Relaxed structures from a DFT study of Ru on Cd's site in CdTe (F-43m)

They can include metastable forms and reference structures, such as a clean host or a free molecule. Learned potentials proposed many of the starting structures, and made any amorphous part.

A periodic cell (Cd107RuTe108, charge -1, net moment 3 μB), relaxed in HSE06:
216
Lattice="0 0 19.6721 0 19.6724 0 -19.6724 0 0" pbc="T T T"
Cd -13.138 0.001 0
Cd -6.535 0 0
Ru 0.001 -0.001 0.001
Cd -16.439 3.234 0.04
Cd -9.836 3.274 0
Cd -13.123 6.55 0.003
Cd 0 6.535 0
Cd -16.399 9.837 0
Cd -9.836 9.836 0
Cd -3.274 9.837 0
Cd -6.549 13.123 0.002
Cd 0 13.138 0
Cd -9.836 16.399 0
Cd -3.234 16.439 0.04
Te -18.107 1.566 1.566
Te -11.48 1.638 1.638
Te -4.903 1.638 1.639
Te -14.762 4.91 1.635
Te -8.194 4.915 1.64
Te -1.638 4.903 1.639
Te -18.035 8.193 1.638
Te -11.477 8.195 1.638
Te -4.915 8.195 1.64
Te -14.757 11.478 1.64
Te -8.195 11.477 1.638
Te -1.637 11.48 1.638
Te -18.034 14.77 1.638
Te -11.477 14.757 1.64
Te -4.91 14.762 1.635
Te -14.77 18.034 1.638
Te -8.192 18.035 1.638
Te -1.566 18.107 1.566
Cd -16.439 0.041 3.234
Cd -19.632 3.234 3.234
Cd -0.041 16.439 3.234
Cd -3.234 19.632 3.234
Cd -9.836 0 3.274
Cd -13.124 3.278 3.277
Cd -6.543 3.268 3.267
Cd -16.396 6.549 3.277
Cd -3.268 6.544 3.267
Cd -9.835 6.555 3.276
Cd -13.118 9.837 3.275
Cd -6.554 9.836 3.276
Cd 0 9.837 3.273
Cd -16.405 13.13 3.267
Cd -9.837 13.118 3.275
Cd -3.277 13.124 3.277
Cd -13.129 16.406 3.267
Cd -6.549 16.395 3.277
Te -14.762 1.635 4.91
Te -8.195 1.64 4.916
Te -1.638 1.638 4.903
Te -18.038 4.91 4.91
Te -11.476 4.917 4.917
Te -4.916 4.917 4.917
Te -14.755 8.196 4.917
Te -8.196 8.196 4.917
Te -1.639 8.195 4.916
Te -18.033 11.478 4.915
Te -11.476 11.476 4.917
Te -4.917 11.476 4.917
Te -14.756 14.756 4.916
Te -8.196 14.756 4.917
Te -1.634 14.762 4.91
Te -18.034 18.034 4.903
Te -11.477 18.033 4.916
Te -4.91 18.038 4.91
Cd -13.123 0.003 6.549
Cd -6.549 -0.002 6.549
Cd 0 0 6.535
Cd -16.395 3.278 6.548
Cd -3.268 3.268 6.543
Cd -19.67 6.55 6.549
Cd -0.003 13.124 6.549
Cd -16.405 16.406 6.543
Cd -3.277 16.395 6.549
Cd -9.835 3.276 6.554
Cd -13.117 6.556 6.555
Cd -6.554 6.554 6.554
Cd -16.397 9.837 6.554
Cd -9.836 9.837 6.555
Cd -3.276 9.836 6.554
Cd -13.119 13.119 6.553
Cd -6.556 13.117 6.555
Cd -9.837 16.397 6.554
Te -18.035 1.638 8.193
Te -11.477 1.638 8.195
Te -4.915 1.64 8.195
Te -14.755 4.917 8.196
Te -8.196 4.917 8.197
Te -1.639 4.916 8.195
Te -18.034 8.195 8.195
Te -11.476 8.197 8.197
Te -4.917 8.196 8.197
Te -14.755 11.476 8.196
Te -8.196 11.476 8.197
Te -1.637 11.477 8.195
Te -18.033 14.757 8.195
Te -11.476 14.755 8.196
Te -4.917 14.755 8.197
Te -14.757 18.033 8.195
Te -8.195 18.035 8.195
Te -1.637 18.035 8.193
Cd -16.399 0.001 9.836
Cd -9.836 0.001 9.836
Cd -3.274 0 9.836
Cd -13.118 3.276 9.837
Cd -6.554 3.276 9.836
Cd 0 3.274 9.836
Cd -16.397 6.555 9.837
Cd -9.836 6.556 9.836
Cd -3.276 6.555 9.836
Cd -13.117 9.837 9.836
Cd -6.556 9.836 9.836
Cd 0 9.837 9.836
Cd -16.397 13.119 9.835
Cd -9.836 13.117 9.836
Cd -3.276 13.118 9.837
Cd -13.118 16.397 9.835
Cd -6.555 16.397 9.837
Cd 0 16.399 9.836
Te -14.757 1.64 11.478
Te -8.194 1.638 11.478
Te -1.637 1.638 11.48
Te -18.033 4.916 11.478
Te -11.476 4.917 11.476
Te -4.916 4.917 11.477
Te -14.755 8.196 11.476
Te -8.196 8.196 11.476
Te -1.637 8.195 11.478
Te -18.034 11.477 11.477
Te -11.476 11.476 11.476
Te -4.917 11.476 11.476
Te -14.755 14.756 11.476
Te -8.196 14.755 11.476
Te -1.639 14.757 11.478
Te -18.034 18.035 11.48
Te -11.477 18.035 11.477
Te -4.915 18.033 11.478
Cd -13.123 -0.002 13.123
Cd -6.549 0.003 13.123
Cd 0 0 13.137
Cd -16.405 3.268 13.129
Cd -9.837 3.276 13.118
Cd -3.277 3.277 13.124
Cd -0.002 6.549 13.123
Cd -13.119 6.554 13.119
Cd -6.555 6.556 13.117
Cd -16.397 9.836 13.118
Cd -9.836 9.836 13.117
Cd -3.276 9.837 13.118
Cd -19.67 13.124 13.123
Cd -13.117 13.117 13.116
Cd -6.554 13.119 13.118
Cd -16.395 16.396 13.124
Cd -9.836 16.397 13.118
Cd -3.268 16.405 13.129
Te -18.034 1.638 14.769
Te -11.477 1.64 14.757
Te -4.909 1.634 14.763
Te -14.756 4.917 14.756
Te -8.196 4.917 14.756
Te -1.633 4.909 14.763
Te -18.032 8.195 14.757
Te -11.476 8.196 14.755
Te -4.916 8.196 14.756
Te -14.755 11.476 14.755
Te -8.196 11.476 14.755
Te -1.639 11.478 14.757
Te -18.038 14.762 14.762
Te -11.476 14.755 14.755
Te -4.916 14.756 14.756
Te -14.762 18.038 14.762
Te -8.195 18.033 14.757
Te -1.638 18.034 14.769
Cd -9.836 0 16.399
Cd -3.233 0.041 16.439
Cd -0.04 3.233 16.439
Cd -13.129 3.268 16.405
Cd -6.548 3.277 16.395
Cd -16.405 6.544 16.405
Cd -3.277 6.548 16.395
Cd -9.837 6.555 16.397
Cd -13.118 9.836 16.396
Cd -6.554 9.837 16.396
Cd 0 9.837 16.399
Cd -16.395 13.124 16.395
Cd -9.836 13.118 16.396
Cd -3.268 13.129 16.404
Cd -19.632 16.439 16.438
Cd -13.124 16.396 16.395
Cd -6.544 16.405 16.404
Cd -16.439 19.632 16.438
Te -14.769 1.639 18.034
Te -8.192 1.638 18.035
Te -18.034 4.903 18.034
Te -11.477 4.916 18.033
Te -4.909 4.909 18.038
Te -14.757 8.195 18.033
Te -8.195 8.195 18.035
Te -1.637 8.192 18.035
Te -18.035 11.48 18.035
Te -11.477 11.477 18.035
Te -4.915 11.477 18.033
Te -14.762 14.763 18.038
Te -8.195 14.757 18.033
Te -1.638 14.769 18.034
Te -11.48 18.035 18.035
Te -4.903 18.034 18.034
Te -1.564 1.564 18.108
Te -18.107 18.107 18.106
Cd -3.233 3.233 19.632
Cd -16.439 16.439 19.631
Cd -6.549 6.549 19.67
Cd -13.123 13.124 19.669

A periodic cell (Cd107RuTe108, net moment 4 μB), relaxed in HSE06:
216
Lattice="0 0 19.6721 0 19.6724 0 -19.6724 0 0" pbc="T T T"
Cd -13.117 0 0
Cd -6.556 0 0
Cd -16.413 3.259 0.005
Cd -9.836 3.278 0
Cd -13.121 6.55 0.001
Cd -6.551 6.55 -0.001
Cd 0 6.559 0
Cd -16.394 9.836 0
Cd -9.836 9.836 0
Cd -3.279 9.836 0
Cd -13.121 13.122 -0.001
Cd -6.551 13.122 0.001
Cd 0 13.114 0
Cd -9.836 16.394 0
Cd -3.26 16.413 0.004
Ru -19.67 19.67 0.002
Te -18.085 1.574 1.574
Te -11.476 1.639 1.639
Te -4.916 1.639 1.638
Te -14.765 4.905 1.635
Te -8.196 4.917 1.64
Te -1.636 4.914 1.636
Te -18.033 8.197 1.639
Te -11.479 8.194 1.638
Te -4.916 8.194 1.639
Te -14.756 11.478 1.639
Te -8.193 11.478 1.638
Te -1.64 11.475 1.639
Te -18.036 14.758 1.636
Te -11.476 14.755 1.64
Te -4.908 14.767 1.635
Te -14.757 18.034 1.638
Te -8.197 18.033 1.639
Te -1.588 18.099 1.574
Cd -16.413 0.005 3.259
Cd -9.836 0 3.278
Cd -13.117 3.278 3.277
Cd -6.555 3.278 3.277
Cd 0 3.257 3.256
Cd -16.394 6.554 3.275
Cd -9.837 6.558 3.278
Cd -3.276 6.554 3.277
Cd -13.117 9.836 3.277
Cd -6.556 9.836 3.277
Cd 0 9.836 3.278
Cd -16.397 13.119 3.277
Cd -9.836 13.115 3.278
Cd -3.279 13.119 3.275
Cd -13.117 16.395 3.277
Cd -6.556 16.395 3.277
Cd -0.002 16.416 3.256
Cd -3.26 19.668 3.259
Te -14.765 1.635 4.906
Te -8.196 1.639 4.917
Te -1.636 1.636 4.914
Te -18.035 4.901 4.901
Te -11.477 4.917 4.917
Te -4.917 4.917 4.918
Te -14.757 8.195 4.917
Te -8.196 8.197 4.917
Te -1.638 8.194 4.917
Te -18.035 11.478 4.917
Te -11.476 11.475 4.917
Te -4.915 11.477 4.917
Te -14.755 14.755 4.917
Te -8.195 14.755 4.917
Te -1.637 14.772 4.901
Te -18.036 18.036 4.914
Te -11.476 18.033 4.917
Te -4.908 18.037 4.906
Cd -13.121 0.001 6.55
Cd -6.551 -0.001 6.55
Cd -19.669 6.547 6.546
Cd -0.004 13.126 6.546
Cd 0 0 6.558
Cd -16.394 3.275 6.553
Cd -9.837 3.278 6.557
Cd -3.276 3.277 6.554
Cd -13.117 6.557 6.557
Cd -6.557 6.557 6.557
Cd -16.397 9.836 6.556
Cd -9.836 9.836 6.557
Cd -3.276 9.837 6.557
Cd -13.116 13.115 6.557
Cd -6.556 13.116 6.557
Cd -16.397 16.396 6.553
Cd -9.836 16.395 6.557
Cd -3.279 16.397 6.553
Te -18.032 1.639 8.197
Te -11.479 1.637 8.194
Te -4.916 1.639 8.194
Te -14.757 4.916 8.195
Te -8.196 4.917 8.197
Te -1.637 4.917 8.195
Te -18.036 8.192 8.192
Te -11.476 8.196 8.196
Te -4.916 8.197 8.197
Te -14.756 11.476 8.197
Te -8.196 11.476 8.197
Te -1.636 11.48 8.193
Te -18.035 14.756 8.194
Te -11.476 14.755 8.197
Te -4.915 14.756 8.195
Te -14.756 18.033 8.194
Te -8.193 18.035 8.194
Te -1.64 18.033 8.197
Cd -16.394 0 9.836
Cd -9.836 0 9.836
Cd -3.279 0 9.836
Cd -13.117 3.277 9.836
Cd -6.556 3.277 9.836
Cd 0 3.278 9.836
Cd -16.397 6.557 9.836
Cd -9.836 6.557 9.836
Cd -3.276 6.557 9.836
Cd -13.116 9.836 9.836
Cd -6.556 9.836 9.836
Cd 0 9.836 9.836
Cd -16.397 13.116 9.836
Cd -9.836 13.116 9.836
Cd -3.276 13.116 9.836
Cd -13.117 16.395 9.836
Cd -6.556 16.395 9.836
Cd 0 16.395 9.836
Te -14.756 1.639 11.478
Te -8.193 1.637 11.478
Te -1.64 1.639 11.476
Te -18.035 4.916 11.478
Te -11.476 4.917 11.475
Te -4.915 4.916 11.477
Te -14.756 8.197 11.475
Te -8.196 8.196 11.476
Te -1.635 8.192 11.48
Te -18.036 11.48 11.48
Te -11.476 11.476 11.476
Te -4.916 11.475 11.476
Te -14.757 14.756 11.477
Te -8.196 14.755 11.475
Te -1.637 14.755 11.478
Te -18.032 18.033 11.476
Te -11.479 18.035 11.478
Te -4.916 18.033 11.478
Cd -13.121 -0.001 13.122
Cd -6.551 0.001 13.122
Cd 0 0 13.114
Cd -16.397 3.277 13.118
Cd -9.835 3.278 13.115
Cd -3.279 3.275 13.119
Cd -0.003 6.547 13.126
Cd -13.116 6.557 13.115
Cd -6.556 6.557 13.115
Cd -16.397 9.836 13.115
Cd -9.836 9.836 13.115
Cd -3.276 9.836 13.115
Cd -19.669 13.126 13.126
Cd -13.117 13.116 13.115
Cd -6.557 13.115 13.115
Cd -16.394 16.397 13.119
Cd -9.837 16.395 13.115
Cd -3.276 16.395 13.118
Te -18.036 1.636 14.758
Te -11.476 1.639 14.755
Te -4.907 1.635 14.767
Te -14.755 4.917 14.755
Te -8.195 4.917 14.755
Te -1.637 4.9 14.772
Te -18.035 8.195 14.756
Te -11.476 8.197 14.755
Te -4.915 8.195 14.756
Te -14.757 11.477 14.756
Te -8.196 11.475 14.755
Te -1.637 11.478 14.756
Te -18.035 14.771 14.772
Te -11.477 14.755 14.755
Te -4.917 14.755 14.755
Te -14.765 18.037 14.767
Te -8.196 18.033 14.755
Te -1.636 18.036 14.758
Cd -9.836 0 16.394
Cd -3.259 0.005 16.414
Cd -13.117 3.278 16.394
Cd -6.555 3.278 16.395
Cd -0.001 3.256 16.416
Cd -16.397 6.554 16.395
Cd -9.835 6.558 16.394
Cd -3.279 6.553 16.397
Cd -13.117 9.836 16.395
Cd -6.556 9.836 16.395
Cd 0 9.836 16.394
Cd -16.394 13.119 16.397
Cd -9.837 13.115 16.394
Cd -3.276 13.119 16.395
Cd -13.117 16.395 16.395
Cd -6.556 16.395 16.394
Cd 0 16.416 16.415
Cd -16.413 19.668 16.413
Te -14.757 1.638 18.034
Te -8.196 1.639 18.033
Te -18.036 4.914 18.036
Te -11.476 4.917 18.033
Te -4.907 4.905 18.038
Te -14.756 8.194 18.033
Te -8.193 8.194 18.035
Te -1.64 8.197 18.033
Te -18.032 11.475 18.033
Te -11.479 11.478 18.035
Te -4.916 11.478 18.033
Te -14.764 14.766 18.037
Te -8.196 14.755 18.033
Te -1.636 14.758 18.036
Te -11.476 18.033 18.033
Te -4.916 18.034 18.034
Te -1.585 1.571 18.101
Te -18.085 18.098 18.098
Cd -3.259 3.258 19.666
Cd -16.413 16.413 19.666

A periodic cell (Cd107RuTe108, charge +1, net moment 1 μB), relaxed in HSE06:
216
Lattice="0 0 19.6721 0 19.6724 0 -19.6724 0 0" pbc="T T T"
Cd -6.587 0.007 0.001
Cd -9.838 3.285 0.002
Cd -3.348 3.349 0.047
Cd -13.144 6.528 0.006
Cd -6.569 6.569 0.006
Cd -0.006 6.588 0.002
Cd -16.387 9.834 0.003
Cd -9.837 9.838 0.009
Cd -3.284 9.838 0.002
Cd -19.665 13.084 0.003
Cd -13.105 13.106 0.007
Cd -6.527 13.145 0.006
Cd -9.833 16.388 0.003
Cd -13.083 19.665 0.004
Cd -16.324 16.325 0.063
Te -18.218 1.439 1.442
Te -1.438 18.22 1.441
Te -11.468 1.641 1.644
Te -4.945 1.651 1.637
Te -14.812 4.86 1.623
Te -8.2 4.922 1.642
Te -1.65 4.946 1.637
Te -18.031 8.202 1.643
Te -11.49 8.18 1.632
Te -4.921 8.201 1.642
Te -14.748 11.469 1.643
Te -8.179 11.491 1.632
Te -1.64 11.469 1.644
Te -18.019 14.72 1.643
Te -11.468 14.749 1.643
Te -4.858 14.813 1.622
Te -14.718 18.02 1.643
Te -8.201 18.032 1.643
Cd -3.23 0.052 3.208
Cd -0.05 3.231 3.208
Cd -19.618 16.436 3.215
Cd -16.434 19.619 3.216
Cd -9.835 0 3.286
Cd -13.127 3.269 3.272
Cd -6.578 3.292 3.3
Cd -16.403 6.544 3.272
Cd -9.846 6.558 3.283
Cd -3.291 6.579 3.3
Cd -13.113 9.824 3.284
Cd -6.557 9.847 3.283
Cd 0.001 9.836 3.285
Cd -16.377 13.089 3.304
Cd -9.823 13.114 3.284
Cd -3.268 13.129 3.272
Cd -13.088 16.377 3.304
Cd -6.543 16.404 3.272
Te -14.812 1.617 4.856
Te -8.198 1.635 4.927
Te -1.631 1.632 4.915
Te -18.056 4.855 4.852
Te -11.49 4.906 4.912
Te -4.92 4.921 4.923
Te -14.766 8.18 4.912
Te -8.198 8.199 4.915
Te -1.635 8.199 4.927
Te -18.036 11.471 4.929
Te -11.472 11.473 4.916
Te -4.905 11.491 4.912
Te -14.748 14.749 4.926
Te -8.179 14.766 4.912
Te -1.616 14.814 4.855
Te -18.035 18.036 4.919
Te -11.47 18.037 4.929
Te -4.854 18.057 4.852
Cd -13.148 0.004 6.528
Cd -16.406 3.266 6.537
Cd -19.667 6.522 6.527
Cd -0.003 13.149 6.528
Cd -3.265 16.407 6.537
Cd -6.521 19.668 6.526
Cd -19.67 -0.001 6.572
Cd -9.849 3.274 6.564
Cd -3.284 3.284 6.559
Cd -13.123 6.549 6.559
Cd -6.563 6.564 6.564
Cd -16.397 9.822 6.566
Cd -9.835 9.836 6.561
Cd -3.273 9.85 6.564
Cd -13.107 13.107 6.567
Cd -6.548 13.123 6.559
Cd -16.385 16.386 6.562
Cd -9.821 16.397 6.565
Te -18.033 1.638 8.199
Te -11.499 1.628 8.186
Te -4.91 1.635 8.193
Te -14.772 4.9 8.184
Te -8.201 4.914 8.196
Te -1.634 4.911 8.193
Te -18.044 8.171 8.186
Te -11.48 8.192 8.193
Te -4.913 8.202 8.196
Te -14.758 11.471 8.198
Te -8.191 11.481 8.192
Te -1.627 11.5 8.186
Te -18.036 14.76 8.195
Te -11.47 14.759 8.198
Te -4.899 14.772 8.184
Te -14.759 18.037 8.195
Te -8.171 18.045 8.186
Te -1.637 18.034 8.199
Cd -16.396 -0.001 9.84
Cd -9.837 -0.001 9.827
Cd -3.275 0.001 9.84
Cd -13.129 3.269 9.836
Cd -6.559 3.275 9.833
Cd -0.001 3.276 9.84
Cd -16.403 6.543 9.836
Cd -9.84 6.556 9.836
Cd -3.274 6.559 9.833
Cd -13.116 9.832 9.837
Cd -6.555 9.841 9.836
Cd 0.001 9.838 9.827
Cd -16.397 13.114 9.836
Cd -9.831 13.116 9.836
Cd -3.269 13.13 9.835
Cd -19.67 16.397 9.84
Cd -13.113 16.397 9.836
Cd -6.542 16.403 9.836
Te -14.768 1.634 11.491
Te -8.189 1.631 11.48
Te -1.637 1.638 11.483
Te -18.037 4.904 11.49
Te -11.484 4.911 11.469
Te -4.914 4.915 11.474
Te -14.762 8.188 11.47
Te -8.197 8.198 11.471
Te -1.63 8.189 11.48
Te -18.041 11.486 11.483
Te -11.475 11.476 11.472
Te -4.91 11.485 11.469
Te -14.759 14.76 11.479
Te -8.188 14.762 11.469
Te -1.634 14.768 11.491
Te -18.035 18.035 11.484
Te -11.485 18.042 11.483
Te -4.903 18.038 11.49
Cd -6.538 0.007 13.13
Cd 0 0.001 13.117
Cd -16.405 3.267 13.137
Cd -9.841 3.274 13.105
Cd -3.279 3.28 13.115
Cd -0.006 6.538 13.131
Cd -13.119 6.554 13.11
Cd -6.558 6.559 13.11
Cd -16.398 9.833 13.107
Cd -9.836 9.837 13.113
Cd -3.274 9.841 13.105
Cd -19.665 13.139 13.136
Cd -13.115 13.115 13.111
Cd -6.553 13.12 13.109
Cd -16.395 16.396 13.119
Cd -9.832 16.399 13.107
Cd -3.266 16.406 13.137
Cd -13.139 19.665 13.136
Te -8.203 4.918 14.747
Te -11.48 8.194 14.75
Te -4.917 8.204 14.747
Te -14.756 11.472 14.75
Te -8.194 11.48 14.75
Te -11.471 14.757 14.75
Te -18.052 1.623 14.797
Te -11.48 1.635 14.753
Te -4.887 1.641 14.79
Te -14.759 4.912 14.758
Te -1.64 4.887 14.791
Te -18.037 8.192 14.753
Te -1.634 11.481 14.753
Te -18.035 14.794 14.8
Te -4.912 14.76 14.758
Te -14.794 18.036 14.8
Te -8.191 18.037 14.753
Te -1.623 18.052 14.797
Cd -9.836 0 16.387
Cd -3.261 0.003 16.441
Cd -13.109 3.283 16.386
Cd -6.571 3.281 16.386
Cd -0.002 3.261 16.442
Cd -16.39 6.563 16.387
Cd -9.841 6.559 16.392
Cd -3.281 6.571 16.387
Cd -13.115 9.833 16.393
Cd -6.559 9.842 16.392
Cd 0 9.836 16.387
Cd -16.393 13.105 16.39
Cd -9.832 13.115 16.393
Cd -3.282 13.11 16.386
Cd -13.104 16.394 16.39
Cd -6.562 16.391 16.386
Cd -16.422 0.005 16.452
Cd -0.004 16.423 16.452
Te -14.74 1.624 18.042
Te -8.206 1.646 18.029
Te -18.048 4.929 18.04
Te -11.482 4.916 18.036
Te -4.934 4.935 18.018
Te -14.756 8.19 18.036
Te -8.201 8.202 18.031
Te -1.645 8.206 18.029
Te -18.026 11.465 18.03
Te -11.472 11.473 18.032
Te -4.915 11.482 18.036
Te -14.742 14.743 18.023
Te -1.623 14.741 18.042
Te -8.189 14.756 18.036
Te -11.465 18.027 18.029
Te -4.929 18.049 18.04
Te -1.602 1.601 18.227
Te -18.078 18.078 18.256
Ru -0.003 0.005 19.54
Cd -16.437 3.235 19.619
Cd -3.234 16.438 19.618

A periodic cell (Cd107RuTe108, charge +2), relaxed in HSE06:
216
Lattice="0 0 19.6721 0 19.6724 0 -19.6724 0 0" pbc="T T T"
Cd -13.07 0 0
Cd -6.603 0 0
Cd -9.836 3.287 0
Cd -13.134 6.539 0.003
Cd 0 6.603 0
Cd -16.386 9.837 0
Cd -9.836 9.836 0
Cd -3.287 9.837 0
Cd -6.538 13.134 0.003
Cd 0.001 13.07 0
Cd -9.837 16.386 0
Ru -19.667 19.667 0.006
Cd -3.279 3.279 0.071
Cd -16.394 16.394 0.067
Te -18.203 1.474 1.469
Te -1.474 18.203 1.469
Te -11.466 1.643 1.643
Te -4.936 1.63 1.631
Te -14.798 4.875 1.636
Te -8.193 4.918 1.635
Te -1.63 4.936 1.631
Te -18.029 8.206 1.643
Te -11.487 8.186 1.632
Te -4.918 8.193 1.635
Te -14.754 11.48 1.635
Te -8.185 11.487 1.632
Te -1.643 11.467 1.643
Te -18.042 14.738 1.631
Te -11.479 14.754 1.636
Te -4.874 14.798 1.636
Te -14.738 18.042 1.63
Te -8.206 18.029 1.643
Cd -9.837 0 3.286
Cd -3.282 0.07 3.281
Cd -13.111 3.275 3.275
Cd -6.575 3.295 3.294
Cd -0.07 3.282 3.281
Cd -16.397 6.562 3.275
Cd -9.839 6.561 3.277
Cd -3.295 6.575 3.294
Cd -13.112 9.834 3.277
Cd -6.561 9.839 3.277
Cd 0 9.837 3.286
Cd -16.379 13.099 3.294
Cd -9.834 13.112 3.277
Cd -3.275 13.111 3.275
Cd -19.605 16.394 3.278
Cd -13.099 16.379 3.294
Cd -6.562 16.397 3.275
Cd -16.394 19.605 3.278
Te -14.799 1.636 4.873
Te -8.193 1.635 4.918
Te -1.63 1.63 4.935
Te -18.036 4.874 4.874
Te -11.481 4.912 4.912
Te -4.918 4.918 4.918
Te -14.76 8.192 4.912
Te -8.197 8.197 4.915
Te -1.635 8.193 4.918
Te -18.037 11.48 4.918
Te -11.475 11.475 4.915
Te -4.912 11.481 4.912
Te -14.754 14.754 4.918
Te -8.191 14.76 4.913
Te -1.636 14.799 4.874
Te -18.042 18.042 4.934
Te -11.479 18.037 4.918
Te -4.874 18.036 4.874
Cd -13.135 0.004 6.537
Cd -19.669 6.539 6.538
Cd -0.003 13.135 6.537
Cd -6.539 19.669 6.538
Cd 0.001 0 6.602
Cd -16.397 3.275 6.561
Cd -9.839 3.278 6.56
Cd -3.294 3.295 6.574
Cd -13.115 6.558 6.557
Cd -6.563 6.564 6.563
Cd -16.395 9.834 6.56
Cd -9.836 9.836 6.559
Cd -3.277 9.839 6.56
Cd -13.109 13.109 6.563
Cd -6.557 13.115 6.557
Cd -16.379 16.379 6.573
Cd -9.834 16.395 6.56
Cd -3.275 16.397 6.561
Te -18.029 1.643 8.206
Te -11.487 1.631 8.185
Te -4.918 1.635 8.193
Te -14.76 4.912 8.191
Te -8.197 4.914 8.197
Te -1.635 4.918 8.193
Te -18.04 8.185 8.185
Te -11.477 8.195 8.195
Te -4.914 8.197 8.197
Te -14.758 11.475 8.197
Te -8.195 11.477 8.195
Te -1.631 11.487 8.185
Te -18.037 14.754 8.193
Te -11.475 14.758 8.197
Te -4.912 14.76 8.191
Te -14.754 18.037 8.193
Te -8.185 18.04 8.185
Te -1.643 18.029 8.206
Cd -16.386 0 9.835
Cd -9.836 0 9.836
Cd -3.287 0 9.836
Cd -13.112 3.277 9.833
Cd -6.56 3.277 9.839
Cd 0 3.287 9.836
Cd -16.395 6.561 9.833
Cd -9.836 6.559 9.836
Cd -3.277 6.561 9.839
Cd -13.114 9.836 9.836
Cd -6.559 9.836 9.836
Cd 0 9.836 9.836
Cd -16.395 13.113 9.838
Cd -9.836 13.114 9.836
Cd -3.277 13.112 9.833
Cd -13.112 16.395 9.838
Cd -6.561 16.395 9.833
Cd 0 16.386 9.835
Te -14.754 1.635 11.479
Te -8.185 1.631 11.487
Te -1.643 1.644 11.466
Te -18.037 4.918 11.479
Te -11.475 4.914 11.475
Te -4.912 4.912 11.481
Te -14.758 8.197 11.475
Te -8.194 8.195 11.478
Te -1.631 8.185 11.487
Te -18.04 11.487 11.487
Te -11.477 11.477 11.477
Te -4.914 11.475 11.475
Te -14.76 14.76 11.481
Te -8.197 14.758 11.475
Te -1.635 14.754 11.479
Te -18.029 18.029 11.466
Te -11.487 18.041 11.487
Te -4.918 18.037 11.479
Cd -6.537 0.004 13.135
Cd 0 0 13.069
Cd -16.378 3.295 13.097
Cd -9.833 3.277 13.111
Cd -3.275 3.275 13.112
Cd -0.004 6.537 13.135
Cd -13.109 6.563 13.109
Cd -6.557 6.557 13.115
Cd -16.395 9.839 13.111
Cd -9.836 9.836 13.113
Cd -3.277 9.833 13.111
Cd -19.669 13.134 13.134
Cd -13.115 13.115 13.115
Cd -6.563 13.109 13.109
Cd -16.397 16.397 13.11
Cd -9.839 16.395 13.111
Cd -3.295 16.378 13.097
Cd -13.134 19.669 13.134
Te -18.041 1.63 14.736
Te -1.63 18.042 14.736
Te -11.479 1.635 14.754
Te -4.872 1.635 14.8
Te -14.754 4.918 14.754
Te -8.19 4.912 14.76
Te -1.635 4.872 14.8
Te -18.037 8.193 14.754
Te -11.475 8.197 14.758
Te -4.912 8.191 14.76
Te -14.76 11.481 14.76
Te -8.197 11.475 14.758
Te -1.635 11.479 14.754
Te -18.036 14.798 14.798
Te -11.481 14.76 14.76
Te -4.918 14.754 14.754
Te -14.798 18.036 14.798
Te -8.193 18.037 14.754
Cd -9.836 0 16.385
Cd -16.391 0.07 16.39
Cd -19.602 3.279 16.394
Cd -13.098 3.294 16.378
Cd -6.56 3.275 16.397
Cd -16.378 6.575 16.377
Cd -9.833 6.561 16.395
Cd -3.275 6.56 16.397
Cd -13.112 9.839 16.395
Cd -6.56 9.833 16.395
Cd 0 9.837 16.385
Cd -16.397 13.111 16.397
Cd -9.839 13.112 16.395
Cd -3.294 13.098 16.378
Cd -13.111 16.397 16.397
Cd -6.575 16.378 16.377
Cd -0.07 16.391 16.39
Cd -3.278 19.602 16.394
Te -14.737 1.63 18.042
Te -8.206 1.644 18.029
Te -18.041 4.936 18.042
Te -11.479 4.918 18.037
Te -4.872 4.872 18.037
Te -14.754 8.193 18.037
Te -8.185 8.185 18.041
Te -1.643 8.206 18.029
Te -18.029 11.467 18.029
Te -11.487 11.487 18.041
Te -4.918 11.479 18.037
Te -1.63 14.737 18.042
Te -14.799 14.799 18.036
Te -8.193 14.754 18.037
Te -11.466 18.029 18.029
Te -4.936 18.041 18.042
Te -1.462 1.462 18.21
Te -18.203 18.203 18.198
Cd -16.391 3.282 19.602
Cd -3.282 16.391 19.602
Cd -6.537 6.538 19.668
Cd -13.135 13.135 19.668
